First-principles data

crystal  case  functional  remark  fraction of the CBM state localized on layer 5 from the bottom [%]  fraction of the CBM state localized on layer 6 from the bottom [%]
a 6-layer stack of MoS2 in AbA BcB AbA CaC AbA BcB stacking  sites lettered from the bottom, anions in capitals  rev-vdW-DF2 with spin-orbit coupling  not checked against measurements  20  4